Calculations on a free-standing (111) film of 5 cation layers cut from polar orthorhombic (Pca21) ZrO2 (polar axis c, with 1 × (F⁻ added on the positive face and H⁺ added on the negative face) per 46 Å² cell) with one-shot HSE06 on r2SCAN+rVV10 orbitals and geometries (remark: not checked against measurements; sensitive to the arrangement of H; the k-mesh can miss a band edge) yield an ionisation energy (polarization's positive face) of 8.16 eV, an ionisation energy (polarization's negative face) of 7.03 eV, an electron affinity (polarization's positive face) of 2.67 eV, an electron affinity (polarization's negative face) of 1.54 eV and a calculated band gap (counting any surface states) of 5.49 eV. With one-shot HSE06 on r2SCAN+rVV10 orbitals and geometries, we obtain for a freestanding HfO2 membrane with (111) faces and 5 cation layers, derived from the polar oIII polymorph (Pca2_1) (polar axis along c, under +1.5% biaxial strain, 1 OH⁻ adsorbed on the positive surface and 1 H⁺ on the negative surface per 46 Å² cell) (remark: this method missed its lab check; sensitive to the arrangement of H; the k-mesh can miss a band edge) an ionisation energy (from the bulk band edge, polarization's positive face) of 7.76 eV and an ionisation energy (from the bulk band edge, polarization's negative face) of 7.14 eV.